Compound, Symmetry, Theory, Remark, Result
TiAg, Pm-3m, SevenNet-0 (machine-learned potential), without LO-TO splitting, top zone-centre optical mode 161 1/cm
hexagonal Gd2O3, -, PBEsol+SOC, -, total magnetic moment per atom 2.78 μ_B/atom